Calculated properties

FeMo3Al2 (P3m1) was studied in PBEsol (remark: not the ground state), where its near-Fermi-level density of states (DOS, window half-width ≈ 0.4 eV) equals 0.675 states/eV per atom, its DOS spin polarization near E_F equals 14.92 %, its modulus of rigidity (Hill average) equals 74.85 GPa, its isotropic Young's modulus in the Voigt–Reuss–Hill (VRH) scheme equals 199.4 GPa, its largest normal-mode wavenumber at the simulation cell's Brillouin-zone center equals 386.6 1/cm and its largest on-site spin moment equals 1.609 μ_B.
In4SSe3Te2 (R3m) was studied in rVV10 (remark: without LO-TO splitting), where its highest Γ-point phonon frequency equals 221 1/cm.
Within HSE06, SnSi5 (I-4m2) is found to have an electron band mass of 0.28 m0.
Si2GeC (Cm) was studied in HSE06, where its calculated bandgap equals 0.0 eV.